Simulation summary

| Crystal | Space group | System | Method | Remark | Result |
|---|---|---|---|---|---|
| cadmoselite (cadmium selenide) | - | substitutional Ti impurity at the Cd site, 5.56% Ti doping | hybrid DFT (HSE06) | doubtful | net spin moment of the cell 2 μB |
| nickel germanate | Fd-3m, cubic | substitutional Li impurity at the Ni site, substituted fraction x = 1/8 | r²SCAN+rVV10 | - | net spin moment of the cell 13 μB; largest spin moment on one atom 1.644 μB |
| β-strontium orthosilicate | - | substitutional Ru impurity at the Sr site (17-fold site), substituted fraction x = 1/8 | DFT (PBEsol) | - | net spin moment of the cell 4 μB; largest spin moment on one atom 2.677 μB |
| monocalcium aluminate | P2_1/m, monoclinic | substitutional Ta impurity at the Ca site, substituted fraction x = 1/4 | TASK | - | net spin moment of the cell 0.995 μB; largest spin moment on one atom 0.689 μB |
| Nb2SrBa3O9 | P-3m1, trigonal | substitutional Sc impurity at the Ba site (12-fold site), substituted fraction x = 1/9 | DFT (PBEsol) | doubtful: the moment doesn't fit the electron count, so bands are partly filled on this k-mesh | net spin moment of the cell 0.778 μB; largest spin moment on one atom 0.057 μB |
| Föppl-structure lithium peroxide | - | substitutional Zr impurity at the Li site (site 2 of 2), substituted fraction x = 1/16 | DFT (r2SCAN) | - | net spin moment of the cell 3 μB; largest spin moment on one atom 0.408 μB |
| roquesite (copper indium sulfide) | - | substitutional Ru impurity at the In site, substituted fraction x = 1/8 | r²SCAN0 | - | net spin moment of the cell 1 μB; largest spin moment on one atom 0.932 μB |
| Zr3GeO8 | I-42m, tetragonal | substitutional Rh impurity at the Zr site (8-fold site), substituted fraction x = 1/6 | DFT (r2SCAN) | - | net spin moment of the cell 1 μB; largest spin moment on one atom 0.543 μB |
| BiLi3O4 | P2/c, monoclinic | neutral Li-site vacancy (site 2 of 3), simulation box of 32 atoms | vdW-DF-cx | - | net spin moment of the cell 1 μB; largest spin moment on one atom 0.177 μB |
| Mg2V2O7 | C2/c | Cu substituting for Mg, 1 in 8 | PBEsol+U | - | net spin moment of the cell 1 μB; largest spin moment on one atom 0.703 μB |
| ordered Cd0.75Zn0.25S0.75Te0.25 | P1, triclinic | substitutional Sb impurity at the Cd site (site 2 of 6), substituted fraction x = 1/12 | MS-PBEl | - | net spin moment of the cell 1 μB; largest spin moment on one atom 0.246 μB |
| BeTe | F-43m | Fe substituting for Be, 1 in 16 | DFT (PBEsol) | - | net spin moment of the cell 4 μB; largest spin moment on one atom 3.109 μB |
| Sc2Mg3SiO8 | Cm, monoclinic | substitutional Cu impurity at the Mg site (site 1 of 3), substituted fraction x = 1/6 | DFT (r2SCAN) | - | net spin moment of the cell 1 μB; largest spin moment on one atom 0.684 μB |
| cubic barium disilicide | - | substitutional Nb impurity at the Si site, substituted fraction x = 1/16 | DFT (r2SCAN) | - | net spin moment of the cell 2.999 μB; largest spin moment on one atom 1.645 μB |
| ZrSrAs2O8 | C2/m, monoclinic | substitutional Ge impurity at the As site, substituted fraction x = 1/6 | DFT (r2SCAN) | - | net spin moment of the cell 1 μB; largest spin moment on one atom 0.722 μB |
| hafnium pentatelluride | Cmcm, orthorhombic | substitutional W impurity at the Hf site, substituted fraction x = 1/6 | DFT (PBEsol) | doubtful: the moment doesn't fit the electron count, so bands are partly filled on this k-mesh | net spin moment of the cell 0.783 μB; largest spin moment on one atom 0.687 μB |